Computed values

third TS of the aqueous TiF3-OTi(OH)3 + HF reaction (Ti-O bond-breaking pathway, cluster model of TiO2), 3 further explicit waters, etchant at 1 mol/L, a path on which the metal first binds the new group; at this point: Ti-O breaks / B3LYP-D4/C-PCM / distance between the central Ti and the leaving O: 2.992 Å / unsigned wavenumber of the imaginary mode: 87 cm⁻¹
first intermediate in the cleavage of the Ti–O bond of the TiO2 cluster model Ti(OH)3-OTi(OH)3 by H3PO4 in aqueous solution, no further explicit waters, etchant at 1 mol/L, a path on which the metal first binds the new group; at this point: with the bond whole and a new group other than water on the metal / B3LYP-D4/C-PCM / distance between the central Ti and the leaving O: 1.778 Å
fifth transition state in the aqueous cleavage of the Ti-O bond of TiF3-OSi(OH)3 (a cluster model of a silicate of Ti) by H2O2 (keeping its O-O bond), 3 further explicit waters, etchant at 1 mol/L, a path on which the metal first binds the new group; at this point: Ti-O breaks / B3LYP-D4/C-PCM / distance between the central Ti and the leaving O: 2.760 Å / unsigned wavenumber of the imaginary mode: 53 cm⁻¹